Computed values

Compound  Space group  Theory  Result
TiPdBi  I4/mmm  r2SCAN meta-GGA  absorptive part of the interband relative permittivity at 3 eV 14; absorptive part of the interband relative permittivity at 5 eV 10
PbSnF₆  R3̄  r2SCAN meta-GGA  splitting of the top two valence bands 1.41 eV
lutetium orthoniobate  C2/m  r2SCAN meta-GGA  electric field gradient V_zz at Lu 4.24 ×10²¹ V/m²; asymmetry parameter η of the Lu EFG tensor 0.61; Lu quadrupolar coupling constant C_Q (absolute value) 358 MHz; highest-frequency Lu NQR line 73.7 MHz; electric field gradient V_zz at Nb -3.31 ×10²¹ V/m²; asymmetry parameter η of the Nb EFG tensor 0.21
Zr₂NiAl₂  C2/c  r2SCAN meta-GGA  bare intraband plasma frequency ħω_p 2.72 eV; lowest principal unscreened plasma frequency 2.04 eV; lowest-energy plasmon 16.18 eV; absorptance averaged over the solar spectrum in the opaque limit 45 %; visible transmittance T_vis at a film thickness of 10 nm 31 %; energy width ΔE of the hyperbolic window 0.00 eV